When La2CoAuN (P4/mmm) is calculated with r2SCAN meta-GGA, the unsigned on-site spin magnetic moment (Co, w/ SOC) is 1.50 μ_B.
When AcScNpO6 (P-31c) is calculated with r2SCAN+U, the calculated min. direct gap is 2.78 eV and the calculated energy gap including spin-orbit interaction is 2.49 eV.
We ran r2SCAN+rVV10 on Sb2TeS2 (R3m) and found that its splitting of the top two valence bands is 0.64 eV.
We ran r2SCAN meta-GGA on LaIn (P4/mmm) and found that its unsigned quadrupole coupling constant (QCC) of In is 205 MHz and its position of the highest-frequency peak in the indium NQR spectrum is 34.2 MHz.
We ran r2SCAN meta-GGA on RbLiTb2S4 (Cmcm) and found that its electron mass parallel to the a-axis is 0.29 m₀, its conduction-band effective mass along b is 0.79 m₀ and its c-axis electron effective mass is 1.8 m₀.
We ran r2SCAN meta-GGA on SrRhCu (Imma) and found that its width of the hyperbolic region is 0.00 eV and its absorptive part ε_2 of the interband dielectric function averaged from 800 to 2500 nm is 33.
When NaCd2GaS4 (I-42m) is calculated with r2SCAN meta-GGA, the bulk elastic modulus is 51 GPa.
We ran r2SCAN meta-GGA on SrRh2Zn5 (Immm) and found that its Re ε_r at 633 nm wavelength is -12 and its imaginary relative permittivity (2nk) at 633 nm is 14.
When the 189Os Mössbauer spectrum of Ag5Os2Cl12 (P-1) is calculated with r2SCAN+rVV10, the Os isomer shift relative to a ¹⁸⁹Ir source is -0.41 mm/s.
When CuScS2 (P2/m) is calculated with r2SCAN meta-GGA, the Pugh ratio (K/G) is 1.88, the longitudinal wave speed c_L is 5.89 km/s, the transverse wave speed c_T is 3.28 km/s, the mean acoustic wave velocity is 3.66 km/s, the Debye characteristic temperature is 414 K and the glass limit of κ_lat is 1.0 W/mK.
We ran r2SCAN+rVV10 on Mo2TeSe3 (Pm) and found that its intraband plasma frequency is 0.75 eV, its rms Fermi velocity ⟨v_F²⟩^(1/2) is 2.05 ×10⁵ m/s, its figure of merit ρ_0λ is 195 ×10⁻¹⁶ Ω m², its ω_p,min is 0.50 eV, its maximum plasma energy ħω_p is 0.91 eV and its ρλ along the most favorable axis is 129 ×10⁻¹⁶ Ω m².
When Co2NiSi (I-4m2) is calculated with r2SCAN meta-GGA, the width of the hyperbolic region is 0.00 eV and the absorptive part ε_2 of the interband dielectric function averaged from 800 to 2500 nm is 30.